Computed values

| Formula | Space group | Case | Method | Result |
|---|---|---|---|---|
| As2 Ba1 Co6 | P4/mmm | +1.6% biaxial strain in the (001) plane | DFT-PBEsol | density of states within about 0.2 eV of the Fermi level 1.078 states/eV per atom; spin polarisation near the Fermi level -30.81 %; largest spin moment on one atom 1.762 μB; mean in-plane stress, positive in tension 1.093 GPa |
| Ag5 Cd2 | P-1 | on the lattice of Ag5Zn2 | DFT-r2SCAN | density of states within about 0.2 eV of the Fermi level 0.261 states/eV per atom |
| Ru3Ni | Pmm2 | - | vdW-DF-cx | density of states within about 0.2 eV of the Fermi level 1.022 states/eV per atom; mean Fermi velocity 3.510 10⁵ m/s |
| La1 Ni2 Pd3 | P6/mmm | - | DFT-r2SCAN | density of states within about 0.2 eV of the Fermi level 0.934 states/eV per atom; shear modulus (Hill average) 55.55 GPa; Young's modulus (Hill average) 147.8 GPa; elastic constant C11 207.8 GPa; elastic constant C12 111.7 GPa; elastic constant C13 107.4 GPa |
| B6 La1 Y2 | R-3m | +3% biaxial strain in the (0001) plane, other dimensions held | DFT-HSE06 | density of states within about 0.2 eV of the Fermi level 0.333 states/eV per atom |
| F6 In1 Zn1 | R-3 | - | MGGAC | density of states within about 0.2 eV of the Fermi level 0.970 states/eV per atom |
| Cu1 Y1 | Cmcm | - | LDA (VWN) | density of states within about 0.2 eV of the Fermi level 0.827 states/eV per atom; mean Fermi velocity 3.134 10⁵ m/s |
| UCoP2 | P4/nmm | - | DFT-HSE06 | density of states within about 0.2 eV of the Fermi level 0.431 states/eV per atom; spin polarisation near the Fermi level 30.45 %; largest spin moment on one atom 1.576 μB |
| AuCu4 | I4/mmm | - | DFT-PBEsol | density of states within about 0.2 eV of the Fermi level 0.286 states/eV per atom; shear modulus (Hill average) 50.09 GPa; Young's modulus (Hill average) 136.6 GPa; elastic constant C11 254.3 GPa; elastic constant C12 110.5 GPa; elastic constant C13 154.2 GPa |
| C1 Sc2 | P-3m1 | - | MN15-L | density of states within about 0.2 eV of the Fermi level 0.725 states/eV per atom; mean Fermi velocity 2.305 10⁵ m/s |
| As1 Se4 Y5 | Immm | on the lattice of Sc5AsSe4 | DFT-PBEsol | density of states within about 0.2 eV of the Fermi level 0.349 states/eV per atom |
| InGa2B2Bi5 | R3m | +3.6% biaxial strain in the (0001) plane, other dimensions held | DFT-r2SCAN | density of states within about 0.2 eV of the Fermi level 0.181 states/eV per atom; mean in-plane stress, positive in tension 3.300 GPa |
| Pd1 Se1 Ta2 Te5 | Cm | - | optB86b-vdW | density of states within about 0.2 eV of the Fermi level 0.251 states/eV per atom |
| Nb1 O1 | Pm-3m | -1.5% uniaxial strain along [111] | DFT-PBEsol | density of states within about 0.2 eV of the Fermi level 0.377 states/eV per atom; energy relative to the unstrained cell 2.680 meV/atom; uniaxial stress, positive in tension -4.664 GPa |
| Au4 Cd1 Hf1 | C2/m | - | DFT-r2SCAN | density of states within about 0.2 eV of the Fermi level 0.307 states/eV per atom; shear modulus (Hill average) 37.80 GPa; Young's modulus (Hill average) 103.6 GPa; Poisson's ratio (Hill average) 0.370; longitudinal speed of sound in a polycrystal 3.372 km/s; transverse speed of sound in a polycrystal 1.532 km/s |
| As2 W1 | C2/m | - | DFT-r2SCAN | density of states within about 0.2 eV of the Fermi level 0.407 states/eV per atom |